Formula; System; Functional; Remark; Result
strontium and niobium co-doped tetragonal-phase ZrO₂ (P42/nmc), at 6.25% and 12.5% of cation sites, respectively; stress-free, one quasi-random Zr26Nb4Sr2O64 cell; PBEsol; "not checked against measurements; the tetragonal cell is distorted, and is tetragonal only on average"; "smallest pseudocubic lattice constant 5.089 Å; intermediate pseudocubic lattice parameter 5.111 Å; longest pseudocubic axis 5.294 Å"
CH₄* on CH₃-precovered Ir(211), 8.2 CH₃ nm⁻²; 1.09 nm² cell; optB88-vdW//rev-vdW-DF2; the same calculation in rev-vdW-DF2 missed its lab check on clean surfaces; "ΔE_ads (negative for stable adsorption) -0.19 eV; change in adsorption energy relative to the clean surface (positive = weaker binding) 0.03 eV"